| crystal | space group | lab value | functional | remark | longitudinal wave speed cL in a polycrystal [km s⁻¹] | S-wave velocity of the polycrystalline material [km s⁻¹] | ΘD (elastic) [K] |
|---|---|---|---|---|---|---|---|
| EuCd | Pnma, orthorhombic | - | DFT (PBEsol) | - | 2.311 | 1.041 | 112.8 |
| L12 Cu3Al | Pm-3m | - | EAM (force field) | - | 3.952 | 1.509 | 215.3 |
| Ba2IrO4 | P2/m, monoclinic | - | r2SCAN meta-GGA | - | 4.414 | 2.335 | 289.7 |
| Li2MnCl4 | I-42m, tetragonal | - | DFT (PBEsol) | - | 2.999 | 1.545 | 180.2 |
| rock-salt ZrN | Fm-3m, cubic | Debye temperature 515 K (calorimetric) | MACE-MPA-0 (machine-learned potential) | - | 7.667 | 4.220 | 607.6 |
| LiNbRuGe | F-43m | - | PET-OMat-S+D3(BJ) (machine-learned potential) | - | 6.036 | 3.298 | 456.0 |
| Li2CaGe | Fm-3m, cubic | - | PET-OMAD-S (machine-learned potential) | - | 4.840 | 2.775 | 353.3 |
| EuPt4Ag | F-43m, cubic | - | PET-OMat-S (machine-learned potential) | not the ground state | 3.689 | 1.811 | 228.5 |